Simulation summary

| compound | system | method | remark | result |
|---|---|---|---|---|
| gaseous PtOCl2 | name: dichlorooxoplatinum | r2SCAN-D4//ωB97X-D3(BJ) | not checked against measurements; a ground state's spin is unsure; lacks the spin-orbit correction | vertical ionization energy 10.15 eV |
| gaseous SnMeF3 | name: trifluoro(methyl)tin | CCSD(T)//ωB97X-D3(BJ) | not checked against measurements | vertical ionization energy 12.78 eV; adiabatic ionization energy 11.62 eV; vertical electron affinity 0.31 eV; adiabatic electron affinity 1.23 eV; anion vertical detachment energy 3.06 eV |